compound  case  theory  remark  E − E$_{ref}$ (ref.: bulk monoclinic P21/c with isolated H$_2$O at 0 K) [meV per cation]
a free-standing (-111) film of 6 cation layers cut from monoclinic (P21/c) Hf0.5Zr0.5O2  Hf and Zr in alternate planes, with 2 H2O taken up on each face per 44 Å² cell  PBEsol on r2SCAN+rVV10 geometries  not checked against measurements  38.3
slab model of the orthorhombic Pbcn HfO$_2$ (010) surface (free-standing, 6 cation layers)  hkl in the 4.9 × 5.7 × 5.2 Å cell setting, 2 H$_2$O/25 Å² adsorbed on each face  r2SCAN on r2SCAN+rVV10 geometries  not checked against measurements; it may have no barrier to the lower form; only metastable  56.9